First-principles data

[PBE] BaVO₃ (space group Pm3̄m): crystal density = 6.37 g/cm3, decomposition energy (negative if stable) = 111 meV per atom, cohesive energy (E_coh) = 5.99 eV per atom, electronic DOS g(E_F) = 0.36 per eV per atom
[r2SCAN] BaFeON (space group Cmce): crystal density = 5.73 g/cm3, decomposition energy (negative if stable) = 32 meV per atom, cohesive energy (E_coh) = 5.00 eV per atom
[r2SCAN+U] La2NiAlO6 (space group P21/c): crystal density = 6.84 g/cm3, decomposition energy (negative if stable) = 15 meV per atom
[r2SCAN] HfNiGa (space group Pnma): crystal density = 11.12 g/cm3, decomposition energy (negative if stable) = 49 meV per atom, cohesive energy (E_coh) = 5.24 eV per atom, electronic DOS g(E_F) = 0.53 per eV per atom
[r2SCAN+rVV10] Sr3P2S8 (space group P-3): crystal density = 3.16 g/cm3, cohesive energy (E_coh) = 4.28 eV per atom
[r2SCAN] Ca7Hg3N2 (space group Cmmm): crystal density = 5.28 g/cm3, cohesive energy (E_coh) = 2.87 eV per atom
[r2SCAN+rVV10] CoSbTe (space group Pmn2₁): crystal density = 8.26 g/cm3, decomposition energy (negative if stable) = -41 meV per atom, cohesive energy (E_coh) = 3.63 eV per atom, electronic DOS g(E_F) = 0.23 per eV per atom [measured: CoSbTe (marcasite type, Pnnm): density = 8.11 g/cm³ (298 K, X-ray density)]
[PBE] TlSbBr4 (space group P2/c): crystal density = 4.49 g/cm3, decomposition energy (negative if stable) = 14 meV per atom, cohesive energy (E_coh) = 2.41 eV per atom
[r2SCAN] Ca₈Mg₇Ni₂ (space group I4/mmm): crystal density = 2.06 g/cm3, decomposition energy (negative if stable) = 94 meV per atom, cohesive energy (E_coh) = 2.24 eV per atom, electronic DOS g(E_F) = 0.89 per eV per atom
[r2SCAN] RbPbO(BO₃) (space group Pnma): crystal density = 5.86 g/cm3, cohesive energy (E_coh) = 4.82 eV per atom
[r2SCAN+rVV10] Sr₂H₃Cl (space group P3̄m1): crystal density = 3.55 g/cm3, decomposition energy (negative if stable) = 17 meV per atom, cohesive energy (E_coh) = 3.31 eV per atom
[r2SCAN] SrMnO₄ (space group I4₁/amd): crystal density = 3.74 g/cm3, decomposition energy (negative if stable) = 39 meV per atom, cohesive energy (E_coh) = 4.89 eV per atom, electronic DOS g(E_F) = 0.57 per eV per atom
[r2SCAN] Mg₅Ni₃Sb (space group C222), without spin polarization: crystal density = 4.61 g/cm3, cohesive energy (E_coh) = 2.98 eV per atom, electronic DOS g(E_F) = 0.301 per eV per atom
[r2SCAN] SrPt₂ZnGa (space group I4mm): crystal density = 10.26 g/cm3, cohesive energy (E_coh) = 4.26 eV per atom, electronic DOS g(E_F) = 0.53 per eV per atom
[r2SCAN] La2Pt2Sn (space group Cmmm): crystal density = 10.35 g/cm3, decomposition energy (negative if stable) = 31 meV per atom, cohesive energy (E_coh) = 5.67 eV per atom, electronic DOS g(E_F) = 0.54 per eV per atom
[r2SCAN] Cu₄NiO₅ (space group C2/m): crystal density = 6.61 g/cm3, decomposition energy (negative if stable) = 97 meV per atom, cohesive energy (E_coh) = 4.19 eV per atom
[r2SCAN+U] CoCrF₆ (space group P2₁/c): crystal density = 3.86 g/cm3, decomposition energy (negative if stable) = 3 meV per atom
[vdW-DF3-opt2] BiHgS₂Cl (space group C2/m): crystal density = 6.36 g/cm3
[r2SCAN+rVV10] LiSO3F (space group R-3): crystal density = 2.54 g/cm3, cohesive energy (E_coh) = 4.29 eV per atom
[r2SCAN] KAuSe (space group Cmcm): crystal density = 5.81 g/cm3, cohesive energy (E_coh) = 3.12 eV per atom
[r2SCAN+U] CsCr₂F₆ (space group P1̄): crystal density = 4.04 g/cm3, decomposition energy (negative if stable) = -2 meV per atom
[r2SCAN] Na₂CdO₂ (space group Pbcn): crystal density = 4.34 g/cm3, decomposition energy (negative if stable) = 8 meV per atom, cohesive energy (E_coh) = 3.12 eV per atom
[r2SCAN+rVV10] CsAu2As (space group P4/nmm): crystal density = 8.40 g/cm3, cohesive energy (E_coh) = 3.27 eV per atom
[r2SCAN] RbBiO₃ (space group Pm3̄m): crystal density = 7.43 g/cm3, decomposition energy (negative if stable) = 86 meV per atom, cohesive energy (E_coh) = 3.49 eV per atom, electronic DOS g(E_F) = 0.45 per eV per atom